DFT results

crystal, case, method, remark, activation free energy at 25 °C (largest rise from the reactants or any earlier minimum) [kJ mol⁻¹], base-10 logarithm of the per-bond Eyring rate in s⁻¹ at 25 °C and an etchant concentration of 1 mol L⁻¹
aqueous-phase scission of the germanium–silicon bond in GeH2(SiH3)-SiH3 (a molecular model for SiGe) by the OH⁻ ion, "direct path (no adduct), 1 extra explicit water, 1 M etchant", ωB97M-V/C-PCM//B3LYP-D4, this method missed its lab check; with so few waters the barrier may be far off; ωB97M-V's barriers for Ge and SiGe are far above those from measured etch rates, 80.3, -1.3
gallium silicate model compound SiF3-OGa(OH)2(H2O) undergoing Si–O cleavage by HF2⁻ in aqueous medium, "3 added explicit waters, c(etchant) = 1 mol/L, along the associative path", ωB97M-V/SMD//B3LYP-D4, "this method missed its lab check; the metal has fewer neighbors than in many solids, so may react far more easily than its film; the metal may hold too few waters; forms with a further bridge, which can be much lower, were left out", 49.0, 4.2